Simulation summary

DFT-PBE predicts that ZnCo₂Ge in Fm3̄m, cubic (at the lattice parameters of FeCo₂Ge) has an average DOS within approximately ±0.2 eV of the Fermi level of 0.643 states/eV per atom, a mean carrier speed at the Fermi energy of 2.821 10⁵ m/s, a spin polarisation near the Fermi level of 38.88 % and a highest spin magnetic moment among all atomic sites of 0.201 Bohr magnetons.

DFT-PBE predicts that corundum V₂O₃ in R3̄c, rhombohedral (external pressure of 2 GPa) (remark: doubtful) has an average DOS within approximately ±0.2 eV of the Fermi level of 0.248 states/eV per atom and a spin polarisation near the Fermi level of 30.54 %.

PET-MAD-S 1.6 (machine-learned potential) gives Hf3TiN4 in Cmmm a bulk modulus of 230 GPa.

DFT-PBEsol gives MgCd₂ZnS₄ in Pm, monoclinic (+2.4% biaxial strain parallel to (001), zero out-of-plane strain) a static k value of 9.3.